First-principles data

amorphous oxide with a metal composition of In:Ga:Zn = 2:1:3, In atom (bonded to 4 O; to 5 O without the defect; 2.75 Å from the defect) at an O vacancy holding one H (charge +1; as H on metal; the missing O was bonded to 4 In; nearest metals In at 2.1 Å, In at 2.2 Å, In at 2.4 Å, In at 2.7 Å and Zn at 3.0 Å) by DFT-r2SCAN (remark: not checked against measurements; a learned potential made the glass; without the cell's charged background, about 0.2 eV higher per unit of positive charge; with the core hole its sign may differ) => initial-state contribution to the In 1s binding energy shift from the average over In atoms in the defect-free film 0.44 eV, initial-state In 1s core-level binding energy shift relative to the same atom in the defect-free structure 0.53 eV
wurtzite aluminum nitride, vacancy–Ga complex (V$_{N}$–Ga$_{Al}$), charge -2, spin 1/2, about Cs symmetry, nucleus: Ga with 3 N at 2.03 to 2.06 Å, part of the defect, 2.75 Å from the atom with the most spin by DFT-HSE06 (remark: the isotropic part lacks core polarization) => isotropic hf interaction constant a of ⁶⁹Ga -71.1 MHz, b(⁶⁹Ga) (axial hf term, A∥ = a + 2b) -9.07 MHz
Ga3AlP4 (P-43m), interstitial H, an ordered alloy, with the pure elements as reservoirs by DFT-HSE06 (remark: a lower state may be missing; not checked against measurements) => formation energy with the Fermi level at midgap 1.48 eV, equilibrium charge state for a mid-gap Fermi level 1 e, defect formation energy of the +1 charge state for E$_{F}$ at the valence band edge 0.34 eV, defect formation energy of the -1 charge state for E$_{F}$ at the valence band edge 2.92 eV
beta-gallium oxide, Zr–Li complex (Zr$_{Ga}$–Li$_{Ga}$), S = 1/2 center of charge 0 and roughly C1 symmetry, on one Ga site coordinated by 4 O at 1.84 Å on average and another by 6 O at 2.00 Å on average by DD-PBE0 on HSE06 geometries => net spin magnetization summed over all Ga sites -0.02 electrons, net spin magnetization summed over all Li sites 0.00 electrons, net spin magnetization summed over all O sites 1.02 electrons, net spin magnetization summed over all Zr sites 0.00 electrons